bare (0001) face of ruthenium, tris(tert-butoxy)(hydroxy)silane adsorbed on a full inhibitor layer of butanethiol (bound by BuSH → C4H9S* + ½ H2; 5.7 per nm²), less one molecule per cell,, lateral cell area: 1.57 nm² / rev-vdW-DF2//r2SCAN+rVV10 (remark: not checked against measurements) / molecular adsorption energy (negative if bound): -0.66 eV
a-HfO2 with a surface OH coverage of 6.7 per nm², reaction O-H* + LaCp3 → O-La(C5H5)2* + CpH (LaCp3 = tris(cyclopentadienyl)lanthanum) at a full inhibitor layer of butanethiol (bound by BuSH + OH* → C4H9S* + H2O; 3.3 per nm²), less one molecule per cell,, 1.19 nm² supercell, gas pressure 10 Pa / transition-state theory on HSE06-D3(BJ)//r2SCAN+rVV10 (remark: not checked against measurements; one patch of a glass that a learned potential made; with estimated vibrations) / Ea(from adsorbed state, 250 °C) in the Arrhenius rate law: 0.89 eV / log10(k/s⁻¹) from the adsorbed state at 250 °C: 4.6 / decadic logarithm of the reverse reaction rate constant, k in s⁻¹, at 250 °C: 9.0 / Ea for desorption of the gaseous product (Arrhenius, 250 °C): 0.55 eV / log10 k in s⁻¹ for the product desorption step at 250 °C: 11.1 / log10 of the reaction probability per impingement at T = 250 °C: -0.2
pristine TiN(100), reaction Mo(cht)(CO)3 → C10H7MoO3* + H* (by C-H scission, on the surface's metal atoms; Mo(cht)(CO)3 = tricarbonyl(cycloheptatriene)molybdenum) at a full inhibitor layer of trimethoxy(propyl)silane (bound by Si(nPr)(OMe)3 → SiC5H13O2* + CH3O*; 1.7 per nm²), less one molecule per cell,, lateral cell area: 1.78 nm² / optB88-vdW//r2SCAN+rVV10 (remark: not checked against measurements; from a constrained structure, not a true saddle) / energy of the transition state with respect to the separated reactants: -0.07 eV / ETS − EIS, with the adsorbed state as initial state (IS): 1.73 eV / ETS(inhibited) − ETS(uninhibited), each at its best site: 0.38 eV
unpassivated a-Al2O3 slab without adsorbates, reaction [C6H6N]* + HfCl4 → Cl* + [C6H6N]HfCl3 at a full inhibitor layer of aniline (bound by aniline → C6H6N* + H*; 2.7 per nm²), lateral cell area: 1.11 nm² / r2SCAN+rVV10 (remark: not checked against measurements; one patch of a glass that a learned potential made) / reaction energy including product desorption, relative to the separated reactants: 0.31 eV
Cu2O(100) with 5.6 bridging OH per nm² (a model of copper's native oxide), carrying the product of O-H* + RuCpEt(CO)2 → O-RuEt(CO)2* + CpH, reaction RuEt(CO)2* + H2 → RuH(CO)2* + C2H6, 1.43 nm² supercell, gas pressure 10 Pa / transition-state theory on rev-vdW-DF2//r2SCAN+rVV10 (remark: not checked against measurements; a higher saddle may lie on the way; the path was followed in a higher electronic state; the precursor's own reaction is doubtful) / Ea(from adsorbed state, 250 °C) in the Arrhenius rate law: 1.10 eV / log10(k/s⁻¹) from the adsorbed state at 250 °C: -0.2 / log10 of the reaction probability per impingement at T = 250 °C: -13.2
bare (110) face of tungsten, reaction [C5H7O2]* + Hf(MeCp)2Me2 → Me* + [C5H7O2]Hf(MeCp)2Me* (Hf(MeCp)2Me2 = dimethylbis(methylcyclopentadienyl)hafnium) at a full inhibitor layer of acetylacetone (enol) (bound by Hacac → C5H7O2* + ½ H2; 2.7 per nm²), lateral cell area: 1.48 nm² / r2SCAN+rVV10 (remark: not checked against measurements) / energy of the adsorbed products relative to the separated reactants: 0.30 eV
dehydrated amorphous SiO2 with 1.4 free OH groups per nm² and strained, exposed Si atoms, reaction HfCl4 → HfCl3* + Cl* at a full inhibitor layer of (dimethylamino)trimethylsilane (bound by SiMe3(NMe2) → SiC3H9* + C2H6N*; 0.7 per nm²), 1.45 nm² supercell, gas pressure 10 Pa / transition-state theory on rev-vdW-DF2//r2SCAN+rVV10 (remark: not checked against measurements; one patch of a glass that a learned potential made; the slab has a lower form; with estimated vibrations) / log10(k/s⁻¹) from the adsorbed state at 250 °C: 5.4
bare (111) face of copper, reaction [C6H5N]H* + AlEt3 → [C6H5N]AlEt2* + C2H6 (AlEt3 = triethylaluminium) at a full inhibitor layer of aniline (bound by aniline → C6H6N* + ½ H2; 5.4 per nm²), 1.48 nm² supercell, gas pressure 10 Pa / transition-state theory on optB88-vdW//r2SCAN+rVV10 (remark: not checked against measurements; a lower path may exist; from a constrained structure, not a true saddle; the final products' energy is unknown; with estimated vibrations) / log10 of the net turnover frequency in s⁻¹ at 150 °C, neglecting competing reactions: -60.8 / log10 of the net turnover frequency in s⁻¹ at 250 °C, neglecting competing reactions: -49.5 / log10 of the net turnover frequency in s⁻¹ at 350 °C, neglecting competing reactions: -41.8
a-MoO3 with 4.1 OH/nm² (Mo native oxide model), reaction Ru(tmm)(CO)3 → Ru(tmm)(CO)2* + CO (Ru(tmm)(CO)3 = tricarbonyl(trimethylenemethane)ruthenium) at a full inhibitor layer of butanethiol (bound by BuSH + OH* → C4H9S* + H2O; 4.1 per nm²), 1.46 nm² supercell, gas pressure 10 Pa / transition-state theory on rev-vdW-DF2//r2SCAN+rVV10 (remark: not checked against measurements; an unconfirmed saddle; one patch of a glass that a learned potential made; with estimated vibrations) / log10(k/s⁻¹) from the adsorbed state at 250 °C: -12.8
bare (110) face of molybdenum, reaction Si(OH)(OtBu)3 → Si(OtBu)3* + OH* (Si(OH)(OtBu)3 = tris(tert-butoxy)(hydroxy)silane) at a full inhibitor layer of aniline (bound by aniline → C6H6N* + ½ H2; 2.6 per nm²), less one molecule per cell,, lateral cell area: 1.54 nm² / rev-vdW-DF2//r2SCAN+rVV10 (remark: not checked against measurements; from a constrained structure, not a true saddle) / energy of the transition state with respect to the separated reactants: 0.51 eV / ETS − EIS, with the adsorbed state as initial state (IS): 1.74 eV / ETS(inhibited) − ETS(uninhibited), each at its best site: 2.09 eV
pristine NiAl(110), reaction BuSH → SBu* + H* (by S-H scission; BuSH = butanethiol), 0.92 nm² supercell, gas pressure 10 Pa / transition-state theory on rev-vdW-DF2//r2SCAN+rVV10 (remark: this method missed its lab check on sticking probabilities; an unconfirmed saddle; assumes that the H is carried off; with estimated vibrations) / log10 of the net turnover frequency in s⁻¹ at 150 °C, neglecting competing reactions: 4.4 / log10 of the net turnover frequency in s⁻¹ at 250 °C, neglecting competing reactions: 4.1 / log10 of the net turnover frequency in s⁻¹ at 350 °C, neglecting competing reactions: 3.6 / log10 of the net turnover frequency in s⁻¹ at 450 °C, neglecting competing reactions: 3.1
bare Co(0001) versus amorphous SiO2 with 4.1 OH per nm², initial uptake of bis(tert-butylimido)bis(dimethylamido)molybdenum with no inhibitor, precursor at 10 Pa / transition-state theory on rev-vdW-DF2//r2SCAN+rVV10 (no better than guessing on published processes) (remark: this method missed its lab check on sticking probabilities; first steps on ideal surfaces, not a film's selectivity; one patch of a glass that a learned potential made; the slab has a lower form; this approach missed its lab check on selectivity; uptake on Co(0001) may be too high; uptake on SiO2 may be too high) / log10 uptake rate on Co(0001) minus log10 uptake rate on SiO2 at 150 °C: 0.0 / log10 uptake rate on Co(0001) minus log10 uptake rate on SiO2 at 250 °C: 0.0 / log10 uptake rate on Co(0001) minus log10 uptake rate on SiO2 at 350 °C: 0.0